| Formula | System | Theory | Remark | Shortest adsorbate–surface Cl–H distance (Cl of the adsorbate, H of the surface) [angstrom] | Shortest adsorbate–surface O–Hf distance (O of the adsorbate, Hf of the surface) [angstrom] | Shortest adsorbate–surface Mo–O distance (Mo of the adsorbate, O of the surface) [angstrom] | Δz of the precursor's Mo from the undisturbed layer's top heavy atom, positive above it [angstrom] | net molecular charge in the adsorbed state (Bader partitioning) [e] |
|---|---|---|---|---|---|---|---|---|
| a-HfO2 with a surface OH coverage of 6.7 per nm² | MoO2Cl2 adsorbed on a full inhibitor layer of trimethoxy(propyl)silane (bound by Si(nPr)(OMe)3 + H* → SiC5H13O2* + CH4O; 2.5 per nm²), less one molecule per cell,, 1.19 nm² cell | r2SCAN+rVV10 | one patch of a glass that a learned potential made | 2.51 | 2.29 | 2.01 | -2.4 | -0.24 |